Simulation summary

TiBe2SrO5 (R3m) by r²SCAN → density 4.22 g/cm³, energy above competing phases 129 meV/atom, cohesive energy 6.26 eV/atom